First-principles data

Crystal; Space group; Case; Theory; Remark; Result
NbSeS; P-6m2; -; DFT-LDA; doubtful; density of states within about 0.4 eV of the Fermi level 0.705 states/eV per atom
tungsten molybdenum rhenium sulfide W2MoReS8; Imm2, orthorhombic; -; PBE+D3(BJ); -; density of states within about 0.4 eV of the Fermi level 0.233 states/eV per atom
TiTaNbCo9; Amm2; +2% uniaxial strain along [100]; GGA-PBE; doubtful: the cells may be in different spin or electronic states, so their differences needn't come from the stated change; "density of states within about 0.4 eV of the Fermi level 1.032 states/eV per atom; spin polarisation near the Fermi level -50.01 %; largest spin moment on one atom 0.896 μB; energy relative to the unstrained cell 0.823 meV/atom; uniaxial stress, positive in tension 2.887 GPa"
YInBN3; C2/m, monoclinic; -; r²SCAN; -; density of states within about 0.4 eV of the Fermi level 0.036 states/eV per atom
selenospinel CuRh2Se4; -; (001)-plane biaxial strain: -0.8%; r²SCAN; -; "density of states within about 0.4 eV of the Fermi level 0.444 states/eV per atom; energy relative to the unstrained cell 1.198 meV/atom; mean in-plane stress, positive in tension -1.154 GPa"
AlB2As3; P-6m2; -; PBE+D3; -; density of states within about 0.4 eV of the Fermi level 0.262 states/eV per atom
CsCl-type lead telluride; -; -; rSCAN; -; density of states within about 0.4 eV of the Fermi level 0.494 states/eV per atom
Mo3NbS8; P-6m2; -; r²SCAN+rVV10; doubtful; density of states within about 0.4 eV of the Fermi level 0.181 states/eV per atom
RuCoNi2Si8; R3m; at 4 GPa; GGA-PBEsol; -; density of states within about 0.4 eV of the Fermi level 0.264 states/eV per atom
Be4TeS7; F-43m, cubic; -; GGA-PBE; doubtful; density of states within about 0.4 eV of the Fermi level 0.528 states/eV per atom
Ta6AsP5; P-62m, hexagonal; +3% [0001] uniaxial strain, lateral dimensions fixed; GGA-PBEsol; -; "density of states within about 0.4 eV of the Fermi level 0.322 states/eV per atom; energy relative to the unstrained cell 17.16 meV/atom; uniaxial stress, positive in tension 11.72 GPa"
Ta3CN2; Imm2; -; revPBE; -; density of states within about 0.4 eV of the Fermi level 0.233 states/eV per atom
tantalum chromium niobium carbide Ta2Cr3NbC6; Pmmm, orthorhombic; ε_[010] = -0.75%, uniaxial; GGA-PBEsol; doubtful; density of states within about 0.4 eV of the Fermi level 0.545 states/eV per atom
molybdenum disulfide; Pa-3, cubic; at 1.5 GPa; r²SCAN; -; "density of states within about 0.4 eV of the Fermi level 0.230 states/eV per atom; spin polarisation near the Fermi level 7.79 %; largest spin moment on one atom 1.973 μB"
AgCuAs2S2; Pmn21, orthorhombic; (001)-plane biaxial strain: +0.5%; PBE+D3(BJ); -; density of states within about 0.4 eV of the Fermi level 0.098 states/eV per atom
titanium niobium vanadium sulfide Ti2NbVS8; Pmmm, orthorhombic; sheared by +4.5% between the [010] and [100] axes; DFT-LDA; -; "density of states within about 0.4 eV of the Fermi level 0.521 states/eV per atom; largest spin moment on one atom 0.000 μB"
WVSe2Te2; P3m1, trigonal; lattice fixed to that of WMoSe2Te2; GGA-PBEsol; -; "density of states within about 0.4 eV of the Fermi level 0.357 states/eV per atom; spin polarisation near the Fermi level -22.26 %; largest spin moment on one atom 0.755 μB"
Chevrel phase Mo6CaS8; -; ε_[0001] = -0.8%, uniaxial; revPBE; doubtful; density of states within about 0.4 eV of the Fermi level 0.457 states/eV per atom
Zr2Fe3Ge; P63/mmc; -1.2% biaxial strain in the (0001) plane; r²SCAN; -; "density of states within about 0.4 eV of the Fermi level 0.471 states/eV per atom; spin polarisation near the Fermi level 0.80 %; largest spin moment on one atom 2.246 μB"
hafnium monosilicide; Cmmm, orthorhombic; Cmmm starting structure; MS2; -; density of states within about 0.4 eV of the Fermi level 0.493 states/eV per atom
CoAs; Cmc21; -; r²SCAN; -; density of states within about 0.4 eV of the Fermi level 0.588 states/eV per atom
Si7C4Ge3; Imm2; -1.5% biaxial strain in the (001) plane; GGA-PBE; -; density of states within about 0.4 eV of the Fermi level 0.152 states/eV per atom
cobalt digermanide; Cmce, orthorhombic; -; revTPSS; -; density of states within about 0.4 eV of the Fermi level 0.432 states/eV per atom
intermetallic RuCuAl2; Cmmm, orthorhombic; (100)-plane biaxial strain: -1%; SCAN; -; density of states within about 0.4 eV of the Fermi level 0.285 states/eV per atom